DFT results

crystal; symmetry; case; method; remark; result
ZnAgPt2; P4/mmm; (110) face, 4.0-Å-thick slab; GGA-PBE; -; work function Φ 5.0 eV
In2Ga2AlP5; Imm2; -; HSE; -; theoretical smallest direct gap 2.171 eV
IrRu; R-3m; -; PET-OMat-S (machine-learned potential); -; volume per atom 14 Å³ per atom
InGaAlP3; P3m1; -; GGA-PBEsol; -; "lattice parameter along the a axis 3.943 Å; length of lattice vector c 19.54 Å"
SnZrS4; P2/m; -; rSCAN; doubtful: so small a gap may close between the k-points; theoretical energy band gap 0.0 eV
In2ZnTe4; I-4; neutral V_In (site 2 of 2), 35-atom supercell, referenced to the pure elements; SevenNet-l3i5 (machine-learned potential); -; formation energy E_f 1.7 eV
Cr3InO4Cl4; Fmm2; two-dimensional structure, 2-layer slab; PBE+U; -; maximum site-projected spin moment 2.958 Bohr magnetons
ordered Hf0.6Zr0.4S2; C2/m; two-dimensional structure, 1 layer thick; SevenNet-l3i5+D3(BJ) (machine-learned potential); -; E_f -1.6 eV atom⁻¹